DFT results

According to SevenNet-l3i5 (machine-learned potential), PbRh2S6 in P-31m, No. 162 (remark: doubtful: it relaxed to a cell whose proportions differ from the given one's by over 8%) has a lowest optical-branch frequency at the BZ center (negative for an imaginary mode) of -78.06 cm⁻¹.
According to PET-OMat-S (machine-learned potential), VNi5As in P4/mmm, No. 123 has a lowest optical-branch frequency at the BZ center (negative for an imaginary mode) of 145.5 cm⁻¹.
According to SevenNet-0 (machine-learned potential), BaAl2SnO6 in P4/mmm has a lowest optical-branch frequency at the BZ center (negative for an imaginary mode) of -80.46 cm⁻¹.
According to SevenNet-0 (machine-learned potential), Rh2Cu4Al9 in P-3m1, No. 164 has a lowest optical-branch frequency at the BZ center (negative for an imaginary mode) of 42.64 cm⁻¹.
According to SevenNet-0 (machine-learned potential), V2MoSi in Ama2, No. 40 has a lowest optical-branch frequency at the BZ center (negative for an imaginary mode) of 116.5 cm⁻¹.
At the MACE-MPA-0 (machine-learned potential) level, PtCoAl in C2/m, No. 12 shows a lowest optical-branch frequency at the BZ center (negative for an imaginary mode) of 74.60 cm⁻¹.
According to rigid-ion Morse (force field), TiGe2SiO8 in Cmmm has a lowest optical-branch frequency at the BZ center (negative for an imaginary mode) of 205.9 cm⁻¹.
At the r2SCAN+rVV10 level, Si2H2Cl4 in P21/c, No. 14 (at p = 6 GPa) shows a lowest optical-branch frequency at the BZ center (negative for an imaginary mode) of 60.99 cm⁻¹.
According to MACE-MPA-0 (machine-learned potential), IrCo5Ni4 in P3m1, No. 156 has a lowest optical-branch frequency at the BZ center (negative for an imaginary mode) of 39.68 cm⁻¹.
At the EAM (force field) level, FeCoPd5 in R3m, No. 160 shows a lowest optical-branch frequency at the BZ center (negative for an imaginary mode) of 43.01 cm⁻¹.
According to PET-OMAD-S (machine-learned potential), Li3MoO3Br3 in R3, No. 146 has a lowest optical-branch frequency at the BZ center (negative for an imaginary mode) of -73.12 cm⁻¹.
At the DFT-LDA level, CoNi4 in I4/m, No. 87 shows a lowest optical-branch frequency at the BZ center (negative for an imaginary mode) of 219.4 cm⁻¹.
At the PET-MAD-S 1.6 (machine-learned potential) level, Mg2AgF5 in Cmcm, No. 63 shows a lowest optical-branch frequency at the BZ center (negative for an imaginary mode) of 62.07 cm⁻¹.
At the rVV10 level, NbMn2Fe in P4/mmm, No. 123 shows a lowest optical-branch frequency at the BZ center (negative for an imaginary mode) of 159.1 cm⁻¹.
According to MACE-MPA-0 (machine-learned potential), Sr7In3O2 in Cmmm has a lowest optical-branch frequency at the BZ center (negative for an imaginary mode) of 53.84 cm⁻¹.
According to AM05, LiLaTe2 in R-3m, No. 166 has a lowest optical-branch frequency at the BZ center (negative for an imaginary mode) of 90.85 cm⁻¹.
According to PET-MAD-S 1.6+D3(BJ) (machine-learned potential), ordered In0.6Al0.4P0.4As0.6 in Imm2, No. 44 has a lowest optical-branch frequency at the BZ center (negative for an imaginary mode) of 48.23 cm⁻¹.
At the PET-OMat-S (machine-learned potential) level, CaF2-type NiSi2 shows a lowest optical-branch frequency at the BZ center (negative for an imaginary mode) of 292.0 cm⁻¹.
At the GFN1-xTB (tight binding) level, SbAl7As8 in Pmm2, No. 25 shows a lowest optical-branch frequency at the BZ center (negative for an imaginary mode) of -49.85 cm⁻¹.
At the PET-OMat-S (machine-learned potential) level, ordered Mg0.75Zn0.25S0.25Te0.75 in R3m, No. 160 shows a lowest optical-branch frequency at the BZ center (negative for an imaginary mode) of 30.74 cm⁻¹.
At the DFT (PBEsol) level, CaCrBr6 in R-3, No. 148 shows a lowest optical-branch frequency at the BZ center (negative for an imaginary mode) of 59.83 cm⁻¹.
At the MACE-MPA-0 (machine-learned potential) level, CaLaGa4 in F-43m shows a lowest optical-branch frequency at the BZ center (negative for an imaginary mode) of 75.70 cm⁻¹.
According to MACE-MPA-0 (machine-learned potential), ZrTa5C3Ge3 in P3m1, No. 156 has a lowest optical-branch frequency at the BZ center (negative for an imaginary mode) of -37.04 cm⁻¹.
At the DFT (PBEsol) level, PtCuAl2 in Cmme shows a lowest optical-branch frequency at the BZ center (negative for an imaginary mode) of 87.90 cm⁻¹.
According to PET-OMat-S (machine-learned potential), W3InO9 in P6mm, No. 183 has a lowest optical-branch frequency at the BZ center (negative for an imaginary mode) of -457.7 cm⁻¹.
At the DFT (PBEsol) level, Lu3NbO7 in Cmcm (on the lattice of La3NbO7) shows a lowest optical-branch frequency at the BZ center (negative for an imaginary mode) of -127.6 cm⁻¹, a mean clamped-ion dielectric constant of 5.047 and a long-wavelength index of refraction (isotropic average) of 2.247.
According to DFT (PBEsol), YFe2CoC in P4/mmm, No. 123 has a lowest optical-branch frequency at the BZ center (negative for an imaginary mode) of 140.0 cm⁻¹.
According to PET-OMAD-S (machine-learned potential), TaNbPt8 in Cmmm has a lowest optical-branch frequency at the BZ center (negative for an imaginary mode) of 56.64 cm⁻¹.
According to PET-OMat-S (machine-learned potential), SnGe2SeTe2 in I4/mmm, No. 139 has a lowest optical-branch frequency at the BZ center (negative for an imaginary mode) of -88.49 cm⁻¹.
According to r2SCAN+rVV10, CO2 in Cmce, No. 64 (at p = 0.5 GPa) has a lowest optical-branch frequency at the BZ center (negative for an imaginary mode) of 71.45 cm⁻¹.
At the SevenNet-0 (machine-learned potential) level, ordered RbZn1.5Cd2.5PAs2 in Fmm2, No. 42 shows a lowest optical-branch frequency at the BZ center (negative for an imaginary mode) of -73.45 cm⁻¹.
According to PET-OMAD-S (machine-learned potential), Mg2Sn2HgTe5 in Cm has a lowest optical-branch frequency at the BZ center (negative for an imaginary mode) of 25.50 cm⁻¹.